Computed values

Task: estimate the r²SCAN result for rhombohedral Ta7V6 [R-3m].
Answer: mean Bader basin volume (Ta) 18.5 Å³ and mean Bader basin volume (V) 13.0 Å³

Q: What does r²SCAN give for HfNbCAs [P-6m2]?
A: The mean Bader basin volume (Hf) is 12.2 Å³, the mean Bader basin volume (Nb) is 13.0 Å³, the mean Bader basin volume (C) is 13.4 Å³ and the mean Bader basin volume (As) is 21.4 Å³.

Task: estimate the r²SCAN result for tetragonal MgCo4Ge6 [I-42m].
Answer: mean Bader basin volume (Mg) 6.1 Å³, mean Bader basin volume (Co) 12.9 Å³ and mean Bader basin volume (Ge) 17.0 Å³

Q: What does r2SCAN+rVV10 give for orthorhombic SrLaAgSe2S [Cmcm]?
A: The mean Bader basin volume (Ag) is 20.4 Å³, the mean Bader basin volume (Sr) is 19.8 Å³, the mean Bader basin volume (La) is 20.9 Å³, the mean Bader basin volume (Se) is 33.8 Å³ and the mean Bader basin volume (S) is 27.3 Å³.

Q: What does r2SCAN+rVV10 give for rhombohedral Bi8Te3 [R-3m]?
A: The mean Bader basin volume (Bi) is 33.7 Å³ and the mean Bader basin volume (Te) is 38.6 Å³.

Task: estimate the r2SCAN+U result for monoclinic TlPu2Cl6 [C2/m].
Answer: mean Bader basin volume (Tl) 34.6 Å³, mean Bader basin volume (Pu) 22.5 Å³ and mean Bader basin volume (Cl) 36.4 Å³

Q: What does r²SCAN give for CaSiO3 [C2/m]?
A: The mean Bader basin volume (Ca) is 12.0 Å³, the mean Bader basin volume (Si) is 2.8 Å³ and the mean Bader basin volume (O) is 15.3 Å³.

Q: What does r²SCAN give for Nd3NiAlS7 [P63]?
A: The mean Bader basin volume (Nd) is 18.7 Å³, the mean Bader basin volume (Ni) is 10.6 Å³, the mean Bader basin volume (Al) is 4.9 Å³ and the mean Bader basin volume (S) is 27.2 Å³.

Q: What does r2SCAN+rVV10 give for monoclinic KAgYBr5 [C2/c]?
A: The mean Bader basin volume (K) is 23.1 Å³, the mean Bader basin volume (Ag) is 24.7 Å³, the mean Bader basin volume (Y) is 14.8 Å³ and the mean Bader basin volume (Br) is 40.1 Å³.

Q: What does r2SCAN+rVV10 give for monoclinic Rb2YNpSe4 [P2/m]?
A: The mean Bader basin volume (Rb) is 28.4 Å³, the mean Bader basin volume (Y) is 15.6 Å³, the mean Bader basin volume (Np) is 22.3 Å³ and the mean Bader basin volume (Se) is 38.6 Å³.

Q: What does r²SCAN give for cubic Sr12Ag6Al [Im-3]?
A: The mean Bader basin volume (Sr) is 27.8 Å³, the mean Bader basin volume (Ag) is 45.0 Å³ and the mean Bader basin volume (Al) is 77.1 Å³.

Task: estimate the r²SCAN result for NbFe2Pd6 [C2/m].
Answer: mean Bader basin volume (Nb) 12.8 Å³, mean Bader basin volume (Fe) 11.2 Å³ and mean Bader basin volume (Pd) 16.1 Å³

Q: What does r2SCAN+rVV10 give for chalcostibite CuSbS2?
A: The mean Bader basin volume (Cu) is 13.2 Å³, the mean Bader basin volume (Sb) is 21.8 Å³ and the mean Bader basin volume (S) is 23.6 Å³.

Task: estimate the r²SCAN result for K3VO4·7H2O [P21].
Answer: mean Bader basin volume (K) 20.2 Å³, mean Bader basin volume (V) 7.7 Å³, mean Bader basin volume (O) 18.8 Å³ and mean Bader basin volume (H) 1.8 Å³

Task: estimate the r²SCAN result for Ba5PtAg2O [Cmc21].
Answer: mean Bader basin volume (Ba) 33.9 Å³, mean Bader basin volume (Pt) 42.6 Å³, mean Bader basin volume (Ag) 49.7 Å³ and mean Bader basin volume (O) 19.3 Å³

Task: estimate the r²SCAN result for orthorhombic BaMgAl [Pnma].
Answer: mean Bader basin volume (Ba) 31.3 Å³, mean Bader basin volume (Mg) 12.8 Å³ and mean Bader basin volume (Al) 49.7 Å³

Q: What does r²SCAN give for half-Heusler TbNiSb?
A: The mean Bader basin volume (Tb) is 17.1 Å³, the mean Bader basin volume (Ni) is 16.4 Å³ and the mean Bader basin volume (Sb) is 30.0 Å³.

Task: estimate the r2SCAN+rVV10 result for triclinic C28H22N2O18Sm2 [P-1].
Answer: mean Bader basin volume (N) 11.8 Å³, mean Bader basin volume (H) 4.4 Å³, mean Bader basin volume (Sm) 14.5 Å³, mean Bader basin volume (C) 9.2 Å³ and mean Bader basin volume (O) 15.4 Å³

Task: estimate the r²SCAN result for tetragonal Sr3Zn2O4Cl2 [I4/mmm].
Answer: mean Bader basin volume (Sr) 16.5 Å³, mean Bader basin volume (Zn) 10.8 Å³, mean Bader basin volume (O) 13.5 Å³ and mean Bader basin volume (Cl) 28.2 Å³

Task: estimate the r²SCAN result for tetragonal CaLaY2 [P4mm].
Answer: mean Bader basin volume (Ca) 22.8 Å³, mean Bader basin volume (La) 46.9 Å³ and mean Bader basin volume (Y) 38.0 Å³

Q: What does r²SCAN give for orthorhombic Ca6Ag2In [Immm]?
A: The mean Bader basin volume (Ca) is 19.6 Å³, the mean Bader basin volume (Ag) is 50.2 Å³ and the mean Bader basin volume (In) is 65.5 Å³.

Task: estimate the r²SCAN result for V3GaC2 [P63/mmc].
Answer: mean Bader basin volume (V) 8.8 Å³, mean Bader basin volume (Ga) 17.7 Å³ and mean Bader basin volume (C) 10.5 Å³

Task: estimate the r²SCAN result for monoclinic Y4Fe3B6 [C2/m].
Answer: mean Bader basin volume (Y) 16.9 Å³, mean Bader basin volume (Fe) 19.9 Å³ and mean Bader basin volume (B) 9.0 Å³

Q: What does r²SCAN give for rhombohedral Na2PbHf3O8 [R3m]?
A: The mean Bader basin volume (Na) is 9.3 Å³, the mean Bader basin volume (Pb) is 27.2 Å³, the mean Bader basin volume (Hf) is 10.2 Å³ and the mean Bader basin volume (O) is 16.5 Å³.

Q: What does r2SCAN+U give for orthorhombic Sr2Cr2F10·H2O [Cmce]?
A: The mean Bader basin volume (Sr) is 16.2 Å³, the mean Bader basin volume (Cr) is 7.6 Å³, the mean Bader basin volume (O) is 15.6 Å³, the mean Bader basin volume (H) is 1.4 Å³ and the mean Bader basin volume (F) is 14.0 Å³.

Q: What does r²SCAN give for rhombohedral SrPtF6 [R-3m]?
A: The mean Bader basin volume (Sr) is 16.6 Å³, the mean Bader basin volume (Pt) is 12.4 Å³ and the mean Bader basin volume (F) is 12.9 Å³.

Q: What does r²SCAN give for orthorhombic MnAl2 [Pnma]?
A: The mean Bader basin volume (Mn) is 17.4 Å³ and the mean Bader basin volume (Al) is 12.6 Å³.

Q: What does r²SCAN give for monoclinic Sc2Ni2Ga3 [C2/m]?
A: The mean Bader basin volume (Sc) is 11.5 Å³, the mean Bader basin volume (Ni) is 16.9 Å³ and the mean Bader basin volume (Ga) is 17.3 Å³.

Q: What does r²SCAN give for tetragonal Ba2Pd4GeAs3 [P-4m2]?
A: The mean Bader basin volume (Ba) is 24.2 Å³, the mean Bader basin volume (Pd) is 20.0 Å³, the mean Bader basin volume (Ge) is 18.6 Å³ and the mean Bader basin volume (As) is 21.2 Å³.

Task: estimate the r²SCAN result for tetragonal Ir2PtB2 [I4/mmm].
Answer: mean Bader basin volume (Ir) 15.4 Å³, mean Bader basin volume (Pt) 16.9 Å³ and mean Bader basin volume (B) 5.2 Å³

Task: estimate the r²SCAN result for YZn4Ga2 [Cmmm].
Answer: mean Bader basin volume (Y) 16.6 Å³, mean Bader basin volume (Zn) 15.5 Å³ and mean Bader basin volume (Ga) 19.8 Å³

Q: What does r²SCAN give for monoclinic FrCaAsO4 [P2_1/m]?
A: The mean Bader basin volume (Fr) is 40.6 Å³, the mean Bader basin volume (Ca) is 12.6 Å³, the mean Bader basin volume (As) is 7.7 Å³ and the mean Bader basin volume (O) is 17.8 Å³.